Computed values

## monoclinic Zr2Nb2Fe4As3P (Pm, no. 6)
DFT (LDA) results
remark: doubtful: it includes the strain energy of another functional's geometry
energy of mixing from ZrNbFe2P2 and ZrNbFe2As2 in the Pmn21 structure: 3.925 meV/atom